With r2SCAN, we obtain for Ti3Ru2Pt (space group P4/mmm) a formation enthalpy of -0.8 eV/atom.
Calculations on Rb2SI4 (space group I4/mmm, tetragonal) with HSE06 yield a formation enthalpy of -0.9 eV/atom.
With GAM, we obtain for Hf4InGe (space group Cmmm, orthorhombic) a formation enthalpy of -0.2 eV/atom.
With r2SCAN, we obtain for RhNi3Cu3Al (space group R3m, rhombohedral) a formation enthalpy of -0.1 eV/atom.
With HSE06, we obtain for Gd4BiSbS4 (space group P4/mmm, tetragonal) (remark: doubtful: it includes the strain energy of another functional's geometry) a formation enthalpy of -1.4 eV/atom.
With r2SCAN, we obtain for RePd5Pb (space group P4/mmm, tetragonal) a formation enthalpy of 0.1 eV/atom.
Calculations on HfZr4C4P (space group I4/mmm, tetragonal) with N12 yield a formation enthalpy of -0.9 eV/atom.
Calculations on Fe7Cr6 (space group R-3m, rhombohedral) with r2SCAN (remark: doubtful: it includes the strain energy of another functional's geometry) yield a formation enthalpy of 0.5 eV/atom.
Calculations on La2SnBr2 (space group R-3m, rhombohedral) with RPA@r2SCAN yield a formation enthalpy of -1.6 eV/atom.
Calculations on BaPdBi2 (space group Cmcm) with PET-OMat-S (machine-learned potential) yield a formation enthalpy of -0.6 eV/atom.
Calculations on Pb3Sn3S2Te4 (space group P4mm, tetragonal) with r2SCAN yield a formation enthalpy of -0.4 eV/atom.
Calculations on MgCdHg4Se2Te4 (space group C2, monoclinic) with BEEF-vdW (remark: doubtful: it includes the strain energy of another functional's geometry) yield a formation enthalpy of -0.2 eV/atom.
Calculations on ordered Zn0.5Hg0.5S (space group P2_1/m, monoclinic) with HSE06 (remark: doubtful: it includes the strain energy of another functional's geometry) yield a formation enthalpy of -0.5 eV/atom.
With HSE06, we obtain for Ga7As6Sb (space group R3m) (remark: doubtful: it includes the strain energy of another functional's geometry) a formation enthalpy of -0.4 eV/atom.
Calculations on Sc4MnRu (space group Pmmn, orthorhombic) with PBEsol yield a formation enthalpy of -0.1 eV/atom.
With LDA, we obtain for Sn4HgSeTe4 (space group I4mm, tetragonal) a formation enthalpy of -0.2 eV/atom.